Calculated properties

| Crystal | Symmetry | Theory | Remark | E_form [eV per atom] |
|---|---|---|---|---|
| Sr2CdAsSb | Cmc21 | HSE06 | - | -1.0 |
| CaInFeF₆ | P312 | LDA | doubtful: it includes the strain energy of another functional's geometry | -2.8 |